Sc2TeS (space group P6_3/mmc), (0001) biaxial strain, ε = -2.4% by SCAN => cell volume per atom 20.4 Å^3/atom
CsKSbH (space group P3m1) by DFT-HSE06 => formation energy -0.33 eV atom⁻¹
RbY2InS4 (space group P-6m2), (11-20) biaxial strain, ε = +2% by HSE06+BSE => binding energy of the first direct exciton 0.395 eV, spectral position of the lowest-energy bright exciton 2.634 eV, index of refraction at 589 nm (excitons included) 2.822
LiAgAl2Se4 (space group I-42m), shear strain of +3.6% between the [110] and [001] directions by DFT-PBEsol => lowest zone-center optical phonon frequency (negative if imaginary) 53.71 cm-1, average high-frequency dielectric constant 6.101, zero-frequency electronic refractive index (directional average) 2.470